Computed values

wurtzite GaN in P63mc, Li on Ga's site next to Zn on Ga's site, net spin 1 μB at charge -2 and 0 μB at charge -3; DD-r2SCAN (remark: the pair isn't bound at some charges); charge-state transition level (2-/3-) referenced to the VBM: 2.30 eV; charge-state transition level (2-/3-) under the CBM: 1.39 eV
ScAl7N8 in Cm, Pt on Sc's site, an ordered alloy; DFT-HSE06 (remark: spin-orbit coupling matters here, and is left out; less sure for a partly filled d or f shell; a charge may not be stable; the carriers may be the host's own; the host's gap may be too narrow); charge-state transition level (3+/2+) referenced to the VBM: 0.28 eV; charge-state transition level (3+/2+) under the CBM: 5.07 eV
β-Si3N4, pair made of an Al substitutional on Si and an Al substitutional on Si, in its lowest form at each charge; DFT-HSE06 (remark: not checked against measurements); charge-state transition level (0/-) referenced to the VBM: 0.55 eV; linear pressure coefficient of ε(0/-1) − E_VBM: 18 meV/GPa; linear pressure coefficient of E_CBM − ε(0/-1): -4 meV/GPa
rhombohedral LaAlO3 in R-3c, interstitial Mo; DD-RSH-CAM (remark: a lower state may be missing; less sure for a partly filled d or f shell; r2SCAN misplaces the host's 4f levels; a charge may not be stable; the host's gap may be too wide; this method missed its lab check); charge-state transition level (-/2-) referenced to the VBM: 6.28 eV; charge-state transition level (-/2-) under the CBM: 0.14 eV
diamond (C), pair made of substitutional Be and substitutional Be, in its lowest form at each charge; DFT-HSE06; charge-state transition level (-/2-) referenced to the VBM: 1.79 eV; linear pressure coefficient of ε(-1/-2) − E_VBM: 5 meV/GPa; linear pressure coefficient of E_CBM − ε(-1/-2): 1 meV/GPa
low quartz (SiO2), pair made of a F substitutional on O and a Sn substitutional on Si, net spin 1 μB at charge 0 and 0 μB at charge -1, in a metastable form at charge 0; DFT-r2SCAN (remark: it has rearranged away from the named sites; this method missed its lab check); charge-state transition level (0/-) referenced to the VBM: 3.41 eV; charge-state transition level (0/-) under the CBM: 3.20 eV
alpha-Al2O3 in R-3c, pair made of a Ga substitutional on Al and H in an interstitial position, net spin 1 μB at charge -2 and 0 μB at charge -3, in a metastable form at charge -2; DFT-r2SCAN (remark: it has rearranged away from the named sites; the pair isn't bound at some charges; this method missed its lab check); charge-state transition level (2-/3-) referenced to the VBM: 6.46 eV; charge-state transition level (2-/3-) under the CBM: 0.69 eV
zircon (ZrSiO4), Mg substitutional on Si; G0W0@r2SCAN + r2SCAN relaxation energies (remark: the host's gap may be too narrow; the carriers probably lie mostly on the host's atoms; not converged with the cell's size; not checked against measurements); charge-state transition level (2+/+) referenced to the VBM: 1.54 eV
rutile GeO2, Hg substitutional on Ge, net spin 1 μB at charge +1 and 2 μB at charge 0; DFT-r2SCAN (remark: one charge would lose its carrier to a band; this method missed its lab check); charge-state transition level (+/0) referenced to the VBM: -0.06 eV; charge-state transition level (+/0) under the CBM: 2.56 eV
AlN, pair made of a Hf substitutional on Al and a Mg substitutional on Al, in its lowest form at each charge; DFT-HSE06 (remark: its two charges lie on unlike sites or axes; not checked against measurements); charge-state transition level (+/0) referenced to the VBM: 0.24 eV; linear pressure coefficient of ε(+1/0) − E_VBM: -6 meV/GPa; linear pressure coefficient of E_CBM − ε(+1/0): 49 meV/GPa
ordered Hf0.5Zr0.5O2 in P21, Ba substitutional on Hf, an ordered alloy; DFT-HSE06 (remark: the host's gap may be too narrow); charge-state transition level (0/2-) referenced to the VBM: 1.61 eV; charge-state transition level (0/2-) under the CBM: 4.13 eV
ordered Mg0.75Cd0.25Te in P-43m, Nb substitutional on Mg, an ordered alloy; DFT-HSE06 (remark: spin-orbit coupling matters here, and is left out; less sure for a partly filled d or f shell; a charge may not be stable; the host's gap may be too narrow); charge-state transition level (2+/+) referenced to the VBM: 0.25 eV; charge-state transition level (2+/+) under the CBM: 2.50 eV
Si substituting for Se in free-standing monolayer 1T-HfSe2; dielectric-dependent range-separated hybrid r2SCAN (remark: such values missed their lab check); charge-state transition level (2+/+) referenced to the VBM: 0.92 eV; charge-state transition level (2+/+) under the CBM: 1.14 eV; vacuum-referenced (+2/+1) charge transition level: -5.58 eV; charge-state transition level (+/0) referenced to the VBM: 1.12 eV; charge-state transition level (+/0) under the CBM: 0.93 eV; vacuum-referenced (+1/0) charge transition level: -5.37 eV
In on S's site in free-standing monolayer 1T-HfS2; r2SCAN+rVV10 with spin–orbit coupling (remark: such values missed their lab check); charge-state transition level (2+/+) referenced to the VBM: 0.85 eV; charge-state transition level (2+/+) under the CBM: 0.72 eV; vacuum-referenced (+2/+1) charge transition level: -5.79 eV
monoclinic ZrO2 in P21/c, Ta in an interstitial position; r2SCAN with HSE06 band edges (remark: a lower state may be missing; spin-orbit coupling matters here, and is left out; less sure for a partly filled d or f shell; the host's gap may be too narrow); charge-state transition level (0/-) referenced to the VBM: 4.62 eV; charge-state transition level (0/-) under the CBM: 0.59 eV
Zn4SeS3 in P-43m, B on Se's site, an ordered alloy; DFT-HSE06 (remark: the host's gap may be too narrow); charge-state transition level (3+/+) referenced to the VBM: 1.14 eV; charge-state transition level (3+/+) under the CBM: 1.89 eV; charge-state transition level (+/-) referenced to the VBM: 1.24 eV; charge-state transition level (+/-) under the CBM: 1.80 eV; charge-state transition level (-/2-) referenced to the VBM: 2.39 eV; charge-state transition level (-/2-) under the CBM: 0.64 eV